Computed values

| formula | symmetry | theory | result |
|---|---|---|---|
| Fe3Ir | P63/mmc | r²SCAN | bulk resistivity times mean free path along the axis where the product is largest 14.3 ×10⁻¹⁶ Ω m² |
| Sr2Pt4Zn3In | P-4m2 | r²SCAN | bulk resistivity times mean free path along the axis where the product is largest 27.0 ×10⁻¹⁶ Ω m² |
| Pd2PtAu6 | C2/m | r²SCAN | bulk resistivity times mean free path along the axis where the product is largest 14.6 ×10⁻¹⁶ Ω m² |
| PtAuBi4 | P2_1/c | r²SCAN+rVV10 | bulk resistivity times mean free path along the axis where the product is largest 18.4 ×10⁻¹⁶ Ω m² |
| ZrVNi | Imma | r²SCAN | bulk resistivity times mean free path along the axis where the product is largest 15.4 ×10⁻¹⁶ Ω m²; spin polarization of the current -1 % |
| Sr2IrAuAl4 | Amm2 | r²SCAN | bulk resistivity times mean free path along the axis where the product is largest 24.7 ×10⁻¹⁶ Ω m² |
| V2NiPt5 | Pbam | r²SCAN | bulk resistivity times mean free path along the axis where the product is largest 14.7 ×10⁻¹⁶ Ω m²; spin polarization of the current 45 % |
| ZrIn5 | Cm | r²SCAN | bulk resistivity times mean free path along the axis where the product is largest 19.7 ×10⁻¹⁶ Ω m² |
| Mg2Pt5ZnSi2 | P4/mbm | r²SCAN | bulk resistivity times mean free path along the axis where the product is largest 21.7 ×10⁻¹⁶ Ω m² |
| Ni8SbAs2 | C2/m | r²SCAN | bulk resistivity times mean free path along the axis where the product is largest 21.8 ×10⁻¹⁶ Ω m² |
| Sc2Mn3Si | P6_3/mmc | r²SCAN | bulk resistivity times mean free path along the axis where the product is largest 35.0 ×10⁻¹⁶ Ω m²; spin polarization of the current 34 % |
| Sc6Ag5Au | Cmmm | r²SCAN | bulk resistivity times mean free path along the axis where the product is largest 13.0 ×10⁻¹⁶ Ω m² |